Simulation summary

| Compound | Space group | Functional | Remark | Largest site-resolved magnetic moment [μ_B] | Magnetization [T] | Magnetic energy difference ΔE = E_other − E_FM (lowest-energy other order) [meV per magnetic atom] |
|---|---|---|---|---|---|---|
| YbRe3O12 | P63/m | r2SCAN | the magnetic order is undecided | 0.96 | 0.04 | 0.0 |